Within SCAN, Nb6AlAu in Pm-3, cubic (remark: doubtful: it includes the strain energy of another functional's geometry) is found to have a formation energy referenced to the Pm-3n phases of Nb3Au and Nb3Al of -8.410 meV/atom.

A 2D slab of Ti3SnS8 in P-3m1, trigonal (thickness of 2 layers) was studied in r²SCAN+rVV10, where its ionization potential (IP) equals 6.38 eV.